First-principles data

Formula; Case; Functional; Remark; Result
Mo(110)–amorphous SiO2–Mo(110) junction with O added at an areal density of 1.8 nm⁻²; "Mo atom (bonded to 1 O at 1.95 Å and 10 Mo at 2.62 to 3.25 Å; in the electrode's outer plane) in a stack"; DFT-r2SCAN; "one small model of the interface; the stack has a lower, rebuilt form"; ground-state QTAIM charge of Mo 0.43 e
gas-phase dissociation BCl2(NEtMe) → BCl(NEtMe) + Cl; -; ωB97M-V//ωB97X-D3(BJ); not checked against measurements; bond dissociation energy D_0 5.26 eV
polar orthorhombic (Pca21) Hf0.5Zr0.5O2 with Y on 6.25% of the cation sites, Ti on 3.12% of the cation sites and compensating vacancies on 1.56% of the O sites; stress-free, one quasi-random Zr15Hf14Y2TiO63 cell; DFT-PBEsol; not checked against measurements; "lattice parameter a 5.238 angstrom; b lattice parameter 5.055 angstrom; cell parameter c 5.081 angstrom"
zinc-blende Si0.5Ge0.5; interstitial Zn atom (Zn_i), an ordered alloy, net spin 1 μB at charge +1 and 0 μB at charge 0; HISS; such values missed their lab check; "energy released on relaxing charge state +1 from the equilibrium geometry of charge state 0 to its own 0.02 eV; Huang–Rhys factor for lattice relaxation after the charge-state change 0 → +1, evaluated in charge state +1 0.60; accepting-mode phonon energy ħΩ for charge state +1, along the +1/0 configuration coordinate 28 meV; energy released on relaxing charge state 0 from the equilibrium geometry of charge state +1 to its own 0.02 eV; Huang–Rhys factor for lattice relaxation after the charge-state change +1 → 0, evaluated in charge state 0 0.58; accepting-mode phonon energy ħΩ for charge state 0, along the +1/0 configuration coordinate 27 meV"